Simulation summary

CH3CH2CH2CH2* on Ru(10-15) | rev-vdW-DF2 | smallest bond length between C of the adsorbate and Ru of the surface 2.17 angstrom | smallest bond length between H of the adsorbate and Ru of the surface 1.85 angstrom | longest C–C bond in the adsorbed species 1.53 angstrom | intra-adsorbate C–H bond length 1.21 angstrom